Crystal  Functional  Dopant drive-in [nm]  Sheet resistance (R_sh) [Ω/sq]  Junction abruptness [nm/decade]  Surface concentration of electrically active dopant [10¹⁹ cm⁻³]
20 nm P-doped Si (4×10²⁰ cm⁻³) on B-doped Si (4×10¹⁸ cm⁻³) after annealing at 1200 °C for 0.001 s  Ours   (PBEsol)  2.25  253  0.514  32.5